Simulation summary

Calculations on Rb2BiNbO6 (Fm-3m) with DFT (PBEsol) yield a bulk modulus of 142 GPa.